Calculated properties

Calculations on the gas-phase dissociative ionization e⁻ + SiF3(NiPr2) → SiF2(NiPr2)⁺ + F + 2 e⁻ with ωB97M-V//ωB97X-D3(BJ) (remark: not checked against measurements) yield a thermochemical threshold energy at 0 K of 13.63 eV.
Calculations on the gas-phase dissociative ionization e⁻ + GaMe2(hfac) → GaMe2⁺ + hfac + 2 e⁻ (hfac: hexafluoroacetylacetonato) with r²SCAN-D4//ωB97X-D3(BJ) (remark: not checked against measurements) yield a thermochemical threshold energy at 0 K of 10.85 eV.
With ωB97M-V//ωB97X-D3(BJ), we obtain for gas-phase negative ion formation via e⁻ + PHF₂ → PHF⁻ + F (remark: not checked against measurements) a thermochemical threshold energy at 0 K of 4.20 eV.
With PBE0-D3(BJ)//ωB97X-D3(BJ), we obtain for the gas-phase dissociative ionization e⁻ + NiCl2(cod) → NiCl2⁺ + cod + 2 e⁻ (cod: 1,5-cyclooctadiene) (remark: not checked against measurements; a ground state's spin is unsure) a thermochemical threshold energy at 0 K of 12.52 eV.
Calculations on the gas-phase dissociative electron attachment e⁻ + WO2Br2 → WO2Br + Br⁻ with B2GP-PLYP-D3(BJ)//ωB97X-D3(BJ) (remark: not checked against measurements) yield a thermochemical threshold energy at 0 K of 0.92 eV.
With CCSD(T)//ωB97X-D3(BJ), we obtain for the gas-phase dissociative electron attachment e⁻ + GeH3(SiMe3) → GeH3 + SiMe3⁻ (remark: not checked against measurements) a thermochemical threshold energy at 0 K of 2.35 eV.
Calculations on the gas-phase dissociative ionization e⁻ + AlCl2(NiPr2) → AlCl2 + NiPr2⁺ (rearranged) + 2 e⁻ with ωB97M-V//ωB97X-D3(BJ) (remark: not checked against measurements) yield a thermochemical threshold energy at 0 K of 9.10 eV.
With r²SCAN-D4//ωB97X-D3(BJ), we obtain for the gas-phase ion-pair formation e⁻ + PhNHMe → C7H8N⁺ (SMILES C[N]c1ccccc1) + H⁻ + e⁻ (parent molecule: N-methylaniline) (remark: not checked against measurements) a thermochemical threshold energy at 0 K of 10.57 eV.
With r²SCAN-D4//ωB97X-D3(BJ), we obtain for the gas-phase dissociative electron attachment e⁻ + FeI(CO)3 → FeI(CO)2⁻ + CO (remark: not checked against measurements; the double hybrid and the other functionals disagree; a ground state's spin is unsure) a thermochemical threshold energy at 0 K of -1.21 eV.
With CCSD(T)//ωB97X-D3(BJ), we obtain for the gas-phase dissociative ionization e⁻ + Se(NH2)(NEtMe) → Se(NEtMe)⁺ + NH2 + 2 e⁻ (remark: not checked against measurements) a thermochemical threshold energy at 0 K of 9.70 eV.
Calculations on the gas-phase dissociative electron attachment e⁻ + AlH2(NMe2) → AlH2 + NMe2⁻ with CCSD(T)//ωB97X-D3(BJ) (remark: not checked against measurements) yield a thermochemical threshold energy at 0 K of 3.62 eV.
With B2GP-PLYP-D3(BJ)//ωB97X-D3(BJ), we obtain for the gas-phase dissociative electron attachment e⁻ + TeH(vinyl) → Te(vinyl)⁻ + H (remark: not checked against measurements) a thermochemical threshold energy at 0 K of 0.68 eV.
With r²SCAN-D4//ωB97X-D3(BJ), we obtain for the gas-phase dissociative ionization e⁻ + Ga(NCO)2 → Ga(NCO) + NCO⁺ + 2 e⁻ (remark: not checked against measurements) a thermochemical threshold energy at 0 K of 13.90 eV.
With CCSD(T)//ωB97X-D3(BJ), we obtain for ion-pair dissociation of gaseous B(OH₂) into B⁻ and H₂O⁺ by electron impact (remark: not checked against measurements; the neutral has a lower form) a thermochemical threshold energy at 0 K of 12.42 eV.
With PBE0-D3(BJ)//ωB97X-D3(BJ), we obtain for the electron-induced dipolar dissociation of gaseous RuOBr₄ into Br⁻ and RuOBr₃⁺ (remark: not checked against measurements) a thermochemical threshold energy at 0 K of 7.03 eV.
Calculations on the gas-phase ion-pair formation e⁻ + SiF3(OEt) → SiF3⁻ + OEt⁺ (rearranged) + e⁻ with PBE0-D3(BJ)//ωB97X-D3(BJ) (remark: not checked against measurements) yield a thermochemical threshold energy at 0 K of 9.20 eV.
Calculations on the gas-phase dissociative electron attachment e⁻ + TeEtF → TeEt + F⁻ with CCSD(T)//ωB97X-D3(BJ) (remark: not checked against measurements) yield a thermochemical threshold energy at 0 K of 0.26 eV.
With r²SCAN-D4//ωB97X-D3(BJ), we obtain for the gas-phase dissociative ionization e⁻ + MgMe(OH) → Mg(OH)⁺ + CH3 + 2 e⁻ (remark: not checked against measurements) a thermochemical threshold energy at 0 K of 9.93 eV.
Calculations on the gas-phase DEA reaction PtBr₂(CO)₂ + e⁻ → PtBr(CO)₂ + Br⁻ with r²SCAN-D4//ωB97X-D3(BJ) (remark: not checked against measurements) yield a thermochemical threshold energy at 0 K of -0.44 eV.
With PBE0-D3(BJ)//ωB97X-D3(BJ), we obtain for the gas-phase dissociative ionization e⁻ + GeMe2(OH)2 → GeMe(OH)2 + CH3⁺ + 2 e⁻ (remark: not checked against measurements) a thermochemical threshold energy at 0 K of 13.31 eV.
With PBE0-D3(BJ)//ωB97X-D3(BJ), we obtain for the gas-phase dissociative ionization e⁻ + SnCl(OEt) → SnCl⁺ + OEt + 2 e⁻ (remark: not checked against measurements; a structure keeps a stray imaginary mode) a thermochemical threshold energy at 0 K of 10.45 eV.
Calculations on the gas-phase dissociative electron attachment e⁻ + SiMe(OMe)3 → SiMe(OMe)2⁻ + OCH3 with PBE0-D3(BJ)//ωB97X-D3(BJ) (remark: not checked against measurements) yield a thermochemical threshold energy at 0 K of 3.93 eV.
Calculations on the gas-phase DEA reaction IrFCl + e⁻ → IrCl + F⁻ with r²SCAN-D4//ωB97X-D3(BJ) (remark: not checked against measurements) yield a thermochemical threshold energy at 0 K of 1.59 eV.
With CCSD(T)//ωB97X-D3(BJ), we obtain for the gas-phase dissociative electron attachment e⁻ + SiH2(nBu) → SiH2⁻ + nBu (remark: not checked against measurements) a thermochemical threshold energy at 0 K of 1.52 eV.
With CCSD(T)//ωB97X-D3(BJ), we obtain for the gas-phase dissociative electron attachment e⁻ + SiHEt3 → SiEt3 + H⁻ (remark: not checked against measurements) a thermochemical threshold energy at 0 K of 3.28 eV.
With PBE0-D3(BJ)//ωB97X-D3(BJ), we obtain for the gas-phase dissociative electron attachment e⁻ + RhH(CO)3 → Rh(CO)3⁻ + H (remark: not checked against measurements) a thermochemical threshold energy at 0 K of 0.60 eV.
Calculations on dissociative electron ionisation of an isolated Hf(OH)₂ molecule into Hf(OH)⁺, neutral OH and 2 outgoing electrons with B2GP-PLYP-D3(BJ)//ωB97X-D3(BJ) (remark: not checked against measurements) yield a thermochemical threshold energy at 0 K of 12.12 eV.
With PBE0-D3(BJ)//ωB97X-D3(BJ), we obtain for the gas-phase ion-pair formation e⁻ + MoMeCl2 → MoMeCl⁺ + Cl⁻ + e⁻ (remark: not checked against measurements) a thermochemical threshold energy at 0 K of 8.56 eV.
With CCSD(T)//ωB97X-D3(BJ), we obtain for the gas-phase ion-pair formation e⁻ + C2F3Cl → CFClCF⁺ + F⁻ + e⁻ (parent molecule: chlorotrifluoroethylene) (remark: not checked against measurements; a ground state's spin is unsure) a thermochemical threshold energy at 0 K of 11.89 eV.
With B2GP-PLYP-D3(BJ)//ωB97X-D3(BJ), we obtain for the gas-phase DEA reaction IrOBr₂ + e⁻ → IrBr₂ + O⁻ (remark: not checked against measurements) a thermochemical threshold energy at 0 K of 3.30 eV.
Calculations on the gas-phase dissociative ionization e⁻ + iPr-fmd → (CH3)2CHNCHNC(CH3)2⁺ + H + 2 e⁻ (parent molecule: the neutral radical of the N,N'-diisopropylformamidinato ligand) with ωB97M-V//ωB97X-D3(BJ) (remark: not checked against measurements) yield a thermochemical threshold energy at 0 K of 9.49 eV.
Calculations on the gas-phase dissociative electron attachment e⁻ + Cu(PMe3) → Cu⁻ + PMe3 with ωB97M-V//ωB97X-D3(BJ) (remark: not checked against measurements) yield a thermochemical threshold energy at 0 K of -0.31 eV.